Compound  Case  Method  Remark  Energy relative to the adsorbed state H* [eV]
H at a subsurface interstitial site of Ru(10-11)  H adlayer at 10.6 at./nm² (7 at./cell), most weakly held atom buried at its energetically preferred site 2.15–4.3 Å down, rest of the layer still on the surface  RPBE on rescaled rev-vdW-DF2 geometries  the same calculation in rev-vdW-DF2 missed its lab check on pure metals  0.87